Computed values

MgTe (magnesium telluride) (F-43m, No. 216), -3% (111) biaxial strain by PET-OMAD-S (machine-learned potential) -> energy relative to the unstrained structure 10.80 meV/atom, mean biaxial stress (tension positive) -1.851 GPa
Ga6AlAs7 (I-4m2) by HISS -> theoretical minimum direct band gap 1.886 eV